Calculated properties

We ran HISS on a (110)-oriented surface of chalcopyrite AlLiTe2 (20.2 Å film) and found that its theoretical bandgap energy is 3.20 eV.
We ran PBEsol on Au3Pd5 (space group Cmmm) and found that its theoretical bandgap energy is 0.00 eV.
We ran HSE03 on a (11-20)-oriented surface of CuCs5Sb2 (space group R-3m) (15.9 Å film) and found that its theoretical bandgap energy is 0.51 eV.
We ran HSE06 on the (101) surface of Rb2PoCl6 (space group I4/m) (6.0 Å film) and found that its theoretical bandgap energy is 4.47 eV.
When a (11-20)-oriented surface of Sn3Ge4C (space group P3m1) (10.1 Å film) is calculated with HSE06, the theoretical bandgap energy is 0.00 eV.
When the (010) surface of Rb2CuVS4 (space group Fddd) (13.2 Å film) is calculated with PBEsol, the theoretical bandgap energy is 0.74 eV.
When a (010)-oriented surface of CdPb5S6 (space group C2/m) (12.3 Å film) is calculated with HISS+SOC, the theoretical bandgap energy is 1.68 eV.
When RuTa2 (space group P4/mmm) is calculated with HISS+SOC, the theoretical bandgap energy is 0.00 eV.